ωB97M-V//ωB97X-D3(BJ) run on gas-phase ion-pair process e⁻ + Ga(SiH3)3 → Ga(SiH3)2⁺ + SiH3⁻ + e⁻ (remark: not checked against measurements) finished: 0 K thermochemical limit for the reaction = 7.55 eV
r2SCAN-D4//ωB97X-D3(BJ) run on process e⁻ + Si(SiH3)F3 → SiF3 + SiH3⁻ (dissociative attachment, gas phase) (remark: not checked against measurements) finished: 0 K thermochemical limit for the reaction = 2.01 eV
ωB97M-V//ωB97X-D3(BJ) run on gas-phase dissociative ionization e⁻ + ZrCl2(NEt2) → ZrCl(NEt2)⁺ (rearranged) + Cl + 2 e⁻ (remark: not checked against measurements) finished: 0 K thermochemical limit for the reaction = 11.17 eV
CCSD(T)//ωB97X-D3(BJ) run on gas-phase dissociative electron attachment e⁻ + AlHMe → AlH⁻ + CH3 (remark: not checked against measurements) finished: 0 K thermochemical limit for the reaction = 1.70 eV
PBE0-D3(BJ)//ωB97X-D3(BJ) run on dissociative electron attachment to gas-phase GeCl2(NH2)2 yielding GeCl(NH2)2⁻ + Cl (remark: not checked against measurements) finished: 0 K thermochemical limit for the reaction = 1.73 eV
B2GP-PLYP-D3(BJ)//ωB97X-D3(BJ) run on gas-phase ion-pair formation e⁻ + SiEtF2 → SiEtF⁺ + F⁻ + e⁻ (remark: not checked against measurements) finished: 0 K thermochemical limit for the reaction = 10.31 eV
CCSD(T)//ωB97X-D3(BJ) run on gas-phase DEA reaction e⁻ + NBr → N + Br⁻ (remark: not checked against measurements) finished: 0 K thermochemical limit for the reaction = -1.24 eV
ωB97M-V//ωB97X-D3(BJ) run on reaction S3(g) + e⁻ → S2⁺(g) + S(g) + 2e⁻, parent molecule: trisulfur (remark: not checked against measurements) finished: 0 K thermochemical limit for the reaction = 11.85 eV
ωB97M-V//ωB97X-D3(BJ) run on the gas-phase ion-pair formation e⁻ + GaMe2(nBu) → GaMe2⁺ + nBu⁻ + e⁻ (remark: not checked against measurements) finished: 0 K thermochemical limit for the reaction = 8.99 eV
CCSD(T)//ωB97X-D3(BJ) run on gas-phase dissociative electron attachment e⁻ + V(O)Me → VO⁻ + CH3 (remark: not checked against measurements; some of this molecule's thresholds have a large triples correction; spin-contaminated) finished: 0 K thermochemical limit for the reaction = 1.17 eV
CCSD(T)//ωB97X-D3(BJ) run on gas-phase ion-pair formation e⁻ + CoCp(CO) → Co(CO)⁺ + Cp⁻ + e⁻ (remark: not checked against measurements; some of this molecule's thresholds have a large triples correction) finished: 0 K thermochemical limit for the reaction = 9.32 eV
CCSD(T)//ωB97X-D3(BJ) run on the gas-phase dissociative electron attachment e⁻ + ZnMe(OEt) → Zn(OEt)⁻ + CH3 (remark: not checked against measurements) finished: 0 K thermochemical limit for the reaction = 1.58 eV
r2SCAN-D4//ωB97X-D3(BJ) run on gas-phase dissociative electron attachment e⁻ + SiF3(OSiMe3) → SiF2(OSiMe3) + F⁻ (remark: not checked against measurements) finished: 0 K thermochemical limit for the reaction = 3.61 eV
CCSD(T)//ωB97X-D3(BJ) run on reaction AsH2I(g) + e⁻ → AsH2⁺(g) + I(g) + 2e⁻ (remark: not checked against measurements) finished: 0 K thermochemical limit for the reaction = 11.32 eV
B2GP-PLYP-D3(BJ)//ωB97X-D3(BJ) run on ionizing collision of an electron with a free LaFCl2 molecule producing LaFCl + Cl⁺ + 2e (remark: not checked against measurements) finished: 0 K thermochemical limit for the reaction = 18.17 eV
B2GP-PLYP-D3(BJ)//ωB97X-D3(BJ) run on process e⁻ + RuH2(CO) → RuH2⁻ + CO (DEA, gas phase) (remark: not checked against measurements) finished: 0 K thermochemical limit for the reaction = 1.74 eV
ωB97M-V//ωB97X-D3(BJ) run on polar dissociation of an isolated SiBr2I2 molecule to SiBr2I⁺ and I⁻ by electron impact (remark: not checked against measurements) finished: 0 K thermochemical limit for the reaction = 7.37 eV
ωB97M-V//ωB97X-D3(BJ) run on the gas-phase dissociative ionization e⁻ + InMe3(OMe2) → InMe2(OMe2)⁺ + CH3 + 2 e⁻ (remark: not checked against measurements) finished: 0 K thermochemical limit for the reaction = 7.86 eV
CCSD(T)//ωB97X-D3(BJ) run on gas-phase dissociative electron attachment e⁻ + MoMeCl → MoCl⁻ + CH3 (remark: not checked against measurements; a ground state's spin is unsure) finished: 0 K thermochemical limit for the reaction = 1.08 eV
CCSD(T)//ωB97X-D3(BJ) run on electron-impact dissociative attachment of AsHI gas forming AsH and I⁻ (remark: not checked against measurements) finished: 0 K thermochemical limit for the reaction = -1.00 eV
PBE0-D3(BJ)//ωB97X-D3(BJ) run on polar dissociation of an isolated SF4Br molecule to SF3Br⁺ and F⁻ by electron impact (remark: not checked against measurements; a species has a lower, rearranged form; the neutral has a lower form) finished: 0 K thermochemical limit for the reaction = 8.12 eV
B2GP-PLYP-D3(BJ)//ωB97X-D3(BJ) run on electron-impact dissociative attachment of MnI2 gas forming MnI and I⁻ (remark: not checked against measurements) finished: 0 K thermochemical limit for the reaction = 0.34 eV
r2SCAN-D4//ωB97X-D3(BJ) run on e + TeH(C2H3) → TeH + C2H3⁻ (dissociative attachment, gas phase) (remark: not checked against measurements) finished: 0 K thermochemical limit for the reaction = 1.95 eV
B2GP-PLYP-D3(BJ)//ωB97X-D3(BJ) run on the gas-phase dissociative ionization e⁻ + InMe2(CH2tBu) → InMe(CH2tBu)⁺ + CH3 + 2 e⁻ (remark: not checked against measurements) finished: 0 K thermochemical limit for the reaction = 8.11 eV